First-principles data

| compound | symmetry | system | theory | remark | overall ΔE per removed atom [eV] |
|---|---|---|---|---|---|
| fluorinated (0001)-oriented alpha-phase Al<sub>2</sub>O<sub>3</sub>, fluorine areal density 15.3×10¹⁴ cm⁻² | - | reaction Al* + 3 F* + 3 Hacac(g) → Al vacancy + Al(acac)3(g) + 3 HF(g) at a top Al atom (originally bonded to 3 O and 3 F), 1.37 nm² supercell | RPBE//r2SCAN+rVV10 | r2SCAN+rVV10 missed its lab check on which materials etch | 2.24 |
| β-ZrF<sub>4</sub>(100) bearing one additional ZrF<sub>4</sub> unit | - | reaction Zr* + 4 F* + 3 Hhfac(g) → ZrF(hfac)3(g) + 3 HF(g) at the added Zr atom (originally bonded to 6 F), 1.54 nm² supercell | ωB97M-V//r2SCAN+rVV10 | r2SCAN+rVV10 missed its lab check on which materials etch | 1.41 |
| NiCl<sub>2</sub>(10-14) | - | reaction Ni* + 2 Cl* + 2 HBr(g) → Ni vacancy + NiBr2(g) + 2 HCl(g) at a top Ni atom (originally bonded to 5 Cl), 1.44 nm² supercell | rev-vdW-DF2//r2SCAN+rVV10 | r2SCAN+rVV10 missed its lab check on which materials etch | 2.43 |
| AlF<sub>3</sub> bulk | R-3c | etch reaction AlF3(s) + 2 CH3SH(g) → AlF(SCH3)2(g) + 2 HF(g) | HSE06-D3(BJ)//r2SCAN+rVV10 | only r2SCAN+rVV10 has a lab check's verdict | 4.43 |